Task: estimate the DFT (r2SCAN) result for the P(i) defect in Ge (germanium) (in the q = -1 charge state) (remark: rough, as its electronic state depends on the k-points; rough, as an atom is too loosely held to be harmonic; sensitive to a small gap between the defect's levels).
Answer: harmonic phosphorus–germanium stretch constant for the 2 closest germanium atoms 12.0 eV/Å², k_stretch(P–Ge) for the 3rd nearest Ge 1.2 eV/Å², bond-stretching force constant k between P and its 4th closest Ge atom 1.1 eV/Å² and P–Ge stretching force constant for the 5th to 6th nearest Ge atoms 0.5 eV/Å²